{"formula": "sinoite (disilicon dinitride oxide)", "case": "C–vacancy defect pair (C_N–Vac_N), net charge +2 e", "xc": "r²SCAN", "remark": "such values missed their lab check; the frozen core may make Si's shifts 10 to 20% too large", "initial-state Si 2p binding-energy shift from the perfect crystal (one atom 1.4 Å from the defect's centre) [eV]": 0.98, "initial-state Si 2p binding-energy shift from the perfect crystal (one atom 2.4 Å from the defect's centre, the lower in value of 2 sorts there) [eV]": 0.64, "initial-state Si 2p binding-energy shift from the perfect crystal (one atom 2.4 Å from the defect's centre, the higher in value of 2 sorts there) [eV]": 2.38, "initial-state Si 2p binding-energy shift from the perfect crystal (one atom 2.8 Å from the defect's centre) [eV]": 0.51, "initial-state Si 2p binding-energy shift from the perfect crystal (one atom 3.9 Å from the defect's centre) [eV]": 2.19}
{"formula": "4H-silicon carbide", "case": "Ga–vacancy defect pair (Ga_Si–Vac_C), 4H polytype, -1 charge state, at the C site with 4 Si neighbors at 1.89 Å and the Si site with 4 C neighbors at 1.89–1.90 Å", "xc": "r²SCAN", "remark": "such values missed their lab check; the frozen core may make Si's shifts 10 to 20% too large", "initial-state Si 2p binding-energy shift from the perfect crystal (one atom 2.2 Å from the defect's centre) [eV]": -0.66, "initial-state Si 2p binding-energy shift from the perfect crystal (one atom 2.3 Å from the defect's centre) [eV]": -0.10, "initial-state Si 2p binding-energy shift from the perfect crystal (one atom 2.4 Å from the defect's centre) [eV]": -0.27, "initial-state Si 2p binding-energy shift from the perfect crystal (one atom 2.9 Å from the defect's centre) [eV]": -0.53, "initial-state Si 2p binding-energy shift from the perfect crystal (one atom 3.2 Å from the defect's centre, the lower in value of 2 sorts there) [eV]": -0.53, "initial-state Si 2p binding-energy shift from the perfect crystal (one atom 3.2 Å from the defect's centre, the higher in value of 2 sorts there) [eV]": -0.46}